{"compound": "Pb2SbI", "space_group": "R-3m", "system": "zinc at an interstitial site", "method": "the study of a defect (r2SCAN+rVV10, against HSE06's band edges)", "defect's formation energy in mid-gap, under the growth that favours it [eV]": 1.66, "interstitial's formation energy in mid-gap, from its element [eV]": 1.66}